At the DFT-r2SCAN level, Al4Cr [No. 87] (FM) (remark: doubtful: it relaxed to a cell whose proportions differ from the given one's by over 8%) shows an electronic DOS in a window of about ±0.4 eV centered on the Fermi energy of 0.451 states/eV per atom, a spin polarization around the Fermi energy of -25.19 % and a maximum local spin moment of 2.709 Bohr magnetons. According to DFT-PBEsol, ZnPt2Fe [No. 47] (parallel spins) has an electronic DOS in a window of about ±0.4 eV centered on the Fermi energy of 0.611 states/eV per atom, a spin polarization around the Fermi energy of -54.12 % and a maximum local spin moment of 3.052 Bohr magnetons. According to PBEsol+SOC, Al6Ni5 [No. 71] (remark: doubtful: the average over energy may be far from the value at the Fermi level itself, and can even change the other way) has an electronic DOS in a window of about ±0.4 eV centered on the Fermi energy of 0.404 states/eV per atom. According to DFT-HSE06, La2SbSe [No. 227] ((001)-plane biaxial strain: +2.4%) has an electronic DOS in a window of about ±0.4 eV centered on the Fermi energy of 0.353 states/eV per atom. At the r2SCAN+SOC level, AgCu2Hf3S8 [No. 166] shows an electronic DOS in a window of about ±0.4 eV centered on the Fermi energy of 0.302 states/eV per atom. According to DFT-r2SCAN, CoFeSr6C8 [No. 2] has an electronic DOS in a window of about ±0.4 eV centered on the Fermi energy of 0.295 states/eV per atom, a spin polarization around the Fermi energy of -6.47 % and a maximum local spin moment of 1.658 Bohr magnetons. According to GFN1-xTB (tight binding), Ta2Si5C7 [No. 160] has an electronic DOS in a window of about ±0.4 eV centered on the Fermi energy of 0.306 states/eV per atom. At the DFT-r2SCAN level, TaLa6O12 [No. 148] shows an electronic DOS in a window of about ±0.4 eV centered on the Fermi energy of 0.861 states/eV per atom. At the DFT-r2SCAN level, ordered Pt5Se0.5S3.5 [No. 1] shows an electronic DOS in a window of about ±0.4 eV centered on the Fermi energy of 0.289 states/eV per atom. According to DFT (LDA), Am (americium) [No. 139] has an electronic DOS in a window of about ±0.4 eV centered on the Fermi energy of 1.620 states/eV per atom and a maximum local spin moment of 5.692 Bohr magnetons. At the DFT-PBEsol level, Ni4PtCoSi6 [No. 25] shows an electronic DOS in a window of about ±0.4 eV centered on the Fermi energy of 0.253 states/eV per atom. At the DFT-r2SCAN level, triclinic copper tungstate [No. 2] ((001)-plane biaxial strain: -1.2%) shows an electronic DOS in a window of about ±0.4 eV centered on the Fermi energy of 0.353 states/eV per atom, an energy difference ΔE with respect to the unstrained lattice of 2.641 meV/atom and an average in-plane stress (tensile positive) of -2.889 GPa.